DFT results

We ran r2SCAN meta-GGA on a neutral Pt vacancy in PtCu₃Al (space group #160) (periodic cell with 35 atoms) and found that its mean outward shift of the defect site's first shell of neighbours is -0.048 Å and its largest shift of a host atom is 0.061 Å.
When a neutral As vacancy (site 1 of 4) in Ga₃PAs₂ (space group #6) (periodic cell with 24 atoms) is calculated with r2SCAN meta-GGA, the mean outward shift of the defect site's first shell of neighbours is -0.118 Å and the largest shift of a host atom is 0.377 Å.
When a neutral Ca vacancy in CaCuSb (space group #194) (periodic cell with 24 atoms) is calculated with r2SCAN meta-GGA, the mean outward shift of the defect site's first shell of neighbours is -0.022 Å and the largest shift of a host atom is 0.100 Å.
We ran r2SCAN meta-GGA on a neutral Ir vacancy (next to 12 Ir) in VIr₇ (space group #225) (periodic cell with 32 atoms) and found that its mean outward shift of the defect site's first shell of neighbours is -0.001 Å and its largest shift of a host atom is 0.008 Å.
When a neutral Se vacancy (site 8 of 8) in Pt5SSe8Te (space group P3m1) (45-atom cell) is calculated with r2SCAN+D3(BJ), the mean outward shift of the defect site's first shell of neighbours is 0.029 Å and the largest shift of a host atom is 0.077 Å.
When a neutral Ir vacancy (8-fold site) in MgIr₂Sn₂ (space group #59) (periodic cell with 30 atoms) is calculated with r2SCAN meta-GGA, the mean outward shift of the defect site's first shell of neighbours is 0.002 Å and the largest shift of a host atom is 0.133 Å.
When a neutral O vacancy in ReOCl₄ (space group #79) (periodic cell with 30 atoms) is calculated with r2SCAN+rVV10, the mean outward shift of the defect site's first shell of neighbours is 0.795 Å and the largest shift of a host atom is 0.795 Å.
When a neutral Ba vacancy (site 2 of 2) in Ba6NO3F2 (space group C2/m) (36-atom cell) is calculated with r2SCAN meta-GGA, the mean outward shift of the defect site's first shell of neighbours is 0.278 Å and the largest shift of a host atom is 0.397 Å.
We ran r2SCAN meta-GGA on a neutral Rh vacancy in TiRh₂Sn (space group #139) (periodic cell with 32 atoms) and found that its mean outward shift of the defect site's first shell of neighbours is -0.025 Å and its largest shift of a host atom is 0.126 Å.
When a neutral Zn-on-Ca antisite defect in CaZnSi (space group #194) (periodic cell with 24 atoms) is calculated with r2SCAN meta-GGA, the mean outward shift of the defect site's first shell of neighbours is -0.016 Å and the largest shift of a host atom is 0.210 Å.
We ran r2SCAN meta-GGA on a neutral Ag-on-Y antisite defect (next to 4 Se and 2 Te) in YAgSeTe (space group #35) (periodic cell with 32 atoms) and found that its mean outward shift of the defect site's first shell of neighbours is -0.012 Å and its largest shift of a host atom is 0.139 Å.
We ran r2SCAN meta-GGA on a neutral Sb-on-B antisite defect in GaBPSb (space group #156) (periodic cell with 36 atoms) (remark: doubtful: the result may have an error that comes from the set-up or the analysis) and found that its mean outward shift of the defect site's first shell of neighbours is 0.521 Å.
We ran r2SCAN meta-GGA on a neutral Ga vacancy (site 3 of 3) in Mg2PdGa8 (space group P4/mmm) (33-atom cell) and found that its mean outward shift of the defect site's first shell of neighbours is -0.099 Å and its largest shift of a host atom is 0.391 Å.
When a neutral N vacancy in Sc₃ZnN (space group #74) (periodic cell with 30 atoms) is calculated with r2SCAN meta-GGA, the mean outward shift of the defect site's first shell of neighbours is 0.050 Å and the largest shift of a host atom is 0.066 Å.
We ran r2SCAN meta-GGA on a neutral Si vacancy in pentacopper silicide (Cu₅Si) (space group #189) (periodic cell with 36 atoms) and found that its mean outward shift of the defect site's first shell of neighbours is -0.015 Å and its largest shift of a host atom is 0.027 Å.
We ran DFT (PBEsol) on a neutral Mn vacancy in Yb₂MnSe₄ (space group #227) (periodic cell with 28 atoms) and found that its mean outward shift of the defect site's first shell of neighbours is 0.096 Å and its largest shift of a host atom is 0.097 Å.
When a neutral Pd vacancy in Cs₂PdH₂ (space group #139) (periodic cell with 25 atoms) is calculated with r2SCAN meta-GGA, the mean outward shift of the defect site's first shell of neighbours is 0.336 Å and the largest shift of a host atom is 0.336 Å.
We ran r2SCAN meta-GGA on a neutral Zn vacancy (8-fold site) in Hf₅Zn₃ (space group #123) (periodic cell with 32 atoms) and found that its mean outward shift of the defect site's first shell of neighbours is -0.091 Å and its largest shift of a host atom is 0.102 Å.
We ran r2SCAN meta-GGA on a neutral Zr vacancy (site 3 of 3) in Zr₅Cu₃ (space group #123) (periodic cell with 32 atoms) and found that its mean outward shift of the defect site's first shell of neighbours is -0.135 Å and its largest shift of a host atom is 0.416 Å.
When a neutral Ga vacancy (5-fold site) in Y₂AuCu₄Ga₃ (space group #115) (periodic cell with 30 atoms) is calculated with r2SCAN meta-GGA, the mean outward shift of the defect site's first shell of neighbours is -0.564 Å and the largest shift of a host atom is 1.729 Å.
When a neutral Sn vacancy in Fe₃GaSn₂ (space group #191) (periodic cell with 36 atoms) is calculated with r2SCAN meta-GGA, the mean outward shift of the defect site's first shell of neighbours is -0.092 Å and the largest shift of a host atom is 0.351 Å.
We ran r2SCAN meta-GGA on a neutral Si vacancy (site 1 of 4) in SnGeSi₄N₈ (space group #6) (periodic cell with 28 atoms) (remark: doubtful: the cell, or its vacuum, may be too small for this result) and found that its mean outward shift of the defect site's first shell of neighbours is 0.382 Å and its largest shift of a host atom is 0.990 Å.
When a neutral Zr vacancy (site 2 of 2) in Zr₂Ti₃NbN₆ (space group #25) (periodic cell with 48 atoms) is calculated with r2SCAN meta-GGA, the mean outward shift of the defect site's first shell of neighbours is 0.020 Å and the largest shift of a host atom is 0.148 Å.
We ran r2SCAN meta-GGA on a neutral Y vacancy in Y₂CS (space group #166) (periodic cell with 28 atoms) and found that its mean outward shift of the defect site's first shell of neighbours is 0.141 Å and its largest shift of a host atom is 0.229 Å.